face-centered cubic nickel by PET-OMat-S (machine-learned potential) => bulk modulus 207 GPa [expt.: bulk modulus 177 GPa (fcc)]
InS (indium monosulfide) (P6_3/mmc, No. 194) by PBEsol => ρ 5.609 g/cm3, mean nearest-neighbour (NN) spacing 2.800 Å, a-axis length 3.794 Å, cell parameter along the c axis 6.975 Å, minimum distance from In to any other atom 2.800 Å [expt.: InS (orthorhombic, Pnnm): density 5.2 g/cm³ (298 K)]
LuGaSn (Imma, No. 74), under an applied pressure of 1.5 GPa by PBEsol+D3(BJ) => DOS near E_F (about ±0.2 eV) 0.508 states/eV per atom
Na2SiO3 (sodium metasilicate) (Cmc2_1, No. 36) by PBEsol => maximum first-shell Si–neighbour separation r_max 1.693 Å
Al4ZrC4 (P-3m1, No. 164), -1% uniaxial deformation along [1-100] by PBE => volume per atom 11.9 Å³/atom
Li4InVO6 (Cm, No. 8) by LAK (remark: doubtful: it includes the strain energy of another functional's geometry) => ΔE_f -2.31 eV per atom
CdI2-type platinum diselenide, (0001)-plane biaxial strain: -4.5% by r²SCAN => calculated VBM–CBM gap 0.00 eV [expt.: PtSe2 (1T, P-3m1): band gap 0.62 eV (film, bilayer, scanning tunneling spectroscopy)]
Sr2ZrSnO6 (P4mm, No. 99) by PBEsol => ρ 5.797 g/cm3, mean nearest-neighbour (NN) spacing 2.203 Å, a-axis length 4.111 Å, cell parameter along the c axis 8.155 Å, average distance from the Sn site to its 6 nearest neighbors 2.043 Å
low cristobalite (silica), (100)-plane biaxial strain: +1% by PW91 => energy relative to the unstrained structure 0.527 meV per atom, half-trace of the in-plane stress tensor (compression negative) 0.543 GPa
HfTa (R-3m, No. 166) by LDA => DOS near E_F (about ±0.2 eV) 1.394 states/eV per atom, average v_F 5.030 10⁵ m/s
CuPt-ordered GaP0.5As0.5 (R3m, No. 160) by PBE => minimum optical phonon frequency ω_min at the Γ point (imaginary modes negative) 69.25 cm⁻¹
Sn3S5Se (P3m1, No. 156), under an applied pressure of 1.5 GPa by GW (G₀W₀@PBE) => calculated E_g^dir 1.850 eV